Simulation summary

Q: What does PBEsol+D3(BJ) give for trigonal InAl₂N₃ (#156) (+3% uniaxial strain parallel to [0001])?
A: The strain energy is 11.23 meV per atom and the uniaxial stress (tension positive) is 10.03 GPa.

Task: estimate the rVV10 result for monoclinic AuPS₂ (#6) ((100) biaxial strain, ε = +1%).
Answer: strain energy 1.561 meV per atom and mean in-plane normal stress in the tension-positive convention 1.086 GPa

Task: estimate the optB88-vdW result for rhombohedral ordered In₀.₆Al₀.₄P₀.₂Sb₀.₈ (#160) (+3% biaxial strain in (0001), no Poisson relaxation).
Answer: strain energy 18.16 meV per atom and mean in-plane normal stress in the tension-positive convention 2.785 GPa

Task: estimate the MACE-MPA-0 (machine-learned potential) result for trigonal GeSiC (#156) (-1% uniaxial strain parallel to [0001]).
Answer: strain energy 0.585 meV per atom and uniaxial stress (tension positive) -1.359 GPa

Q: What does PET-OMAD-S (machine-learned potential) give for tetragonal Rh₅Cd (#123) (+1.2% uniaxial strain parallel to [110])?
A: The strain energy is 1.851 meV per atom and the uniaxial stress (tension positive) is 3.431 GPa.

Q: What does EAM (force field) give for tetragonal WPt₂Cu (#123) ((100) biaxial strain, ε = -1.5%)?
A: The strain energy is 6.181 meV per atom and the mean in-plane normal stress in the tension-positive convention is -4.516 GPa.

Q: What does BEEF-vdW give for monoclinic Cs₂BaCd₂Se₄ (#12) (uniaxial strain ∥ [100]: +3.6%, transverse dimensions constant)?
A: The strain energy is 5.157 meV per atom and the uniaxial stress (tension positive) is 1.195 GPa.

Task: estimate the PBEsol result for orthorhombic silicon carbide (#44) ((001) biaxial strain, ε = -1.5%).
Answer: strain energy 8.130 meV per atom and mean in-plane normal stress in the tension-positive convention -7.790 GPa

Task: estimate the PET-MAD-S 1.6 (machine-learned potential) result for orthorhombic cesium nitrate (#59) ((100) biaxial strain, ε = +2%).
Answer: strain energy 2.071 meV per atom and mean in-plane normal stress in the tension-positive convention 0.895 GPa

Task: estimate the LDA result for cubic Ca₃GaO (#221) ((001) biaxial strain, ε = -1.6%) (remark: doubtful: the k-mesh, or the interpolation on it, may be too coarse).
Answer: strain energy 3.925 meV per atom and mean in-plane normal stress in the tension-positive convention -1.653 GPa

Q: What does PBEsol give for rutile GeO2 (P42/mnm) (+4.5% shear strain between [001] and [110])?
A: The strain energy is 8.621 meV per atom and the shear stress is 6.560 GPa.

Q: What does HSE06 give for orthorhombic ordered ZrMoAl₀.₇₅Ga₀.₂₅ (#38) (+2.4% biaxial strain in (001), no Poisson relaxation) (remark: doubtful)?
A: The strain energy is 22.54 meV per atom.

Q: What does r²SCAN give for rhombohedral aluminum monoxycarbide (#166) ((112̄0) biaxial strain, ε = +3%)?
A: The strain energy is 22.69 meV per atom and the mean in-plane normal stress in the tension-positive convention is 11.45 GPa.

Q: What does r²SCAN give for Al4SiGe3P4 (Cm) (+2% biaxial strain in the (001) plane, other dimensions held)?
A: The strain energy is 10.66 meV per atom and the mean in-plane normal stress in the tension-positive convention is 3.859 GPa.

Task: estimate the PBEsol result for rhombohedral LiBiS₂ (#166) ((0001) biaxial strain, ε = -0.75%).
Answer: strain energy 0.841 meV per atom and mean in-plane normal stress in the tension-positive convention -0.837 GPa

Q: What does LDA give for tetragonal cadmium diarsenide (#98) (uniaxial strain ∥ [110]: -2.25%, transverse dimensions constant)?
A: The strain energy is 3.278 meV per atom and the uniaxial stress (tension positive) is -1.977 GPa.

Task: estimate the LDA result for Ag2CdSiSe4 (I-42m) (+1% uniaxial strain along [001]).
Answer: strain energy 0.224 meV per atom and uniaxial stress (tension positive) 0.319 GPa

Task: estimate the PBEsol result for monoclinic magnesium metavanadate (#12) (uniaxial strain ∥ [100]: -3.6%, transverse dimensions constant) (remark: doubtful: a label or description may not fit the structure that was computed).
Answer: strain energy 2.809 meV per atom and uniaxial stress (tension positive) -1.924 GPa

Task: estimate the PBEsol result for tetragonal AlB₂N₃ (#119) ((001) biaxial strain, ε = -0.5%).
Answer: strain energy 0.774 meV per atom and mean in-plane normal stress in the tension-positive convention -3.131 GPa

Q: What does r²SCAN give for trigonal ordered In₀.₅Ga₀.₅P (#156) (-0.75% uniaxial strain parallel to [11̄00])?
A: The strain energy is 0.473 meV per atom and the uniaxial stress (tension positive) is -0.838 GPa.

Task: estimate the AM05 result for NaCl-type strontium sulfide (+0.8% uniaxial strain parallel to [111]).
Answer: strain energy 0.372 meV per atom and uniaxial stress (tension positive) 0.550 GPa

Task: estimate the r²SCAN result for MgMoN2 (P63/mmc) (+2% biaxial strain in the (0001) plane).
Answer: strain energy 16.30 meV per atom and mean in-plane normal stress in the tension-positive convention 13.22 GPa

Q: What does GFN1-xTB (tight binding) give for silicon-III (-1.5% uniaxial strain parallel to [001])?
A: The strain energy is 1.657 meV per atom and the uniaxial stress (tension positive) is -1.778 GPa.

Task: estimate the PET-OMAD-S (machine-learned potential) result for rock-salt strontium oxide ((110) biaxial strain, ε = -2.4%).
Answer: strain energy 11.30 meV per atom and mean in-plane normal stress in the tension-positive convention -4.641 GPa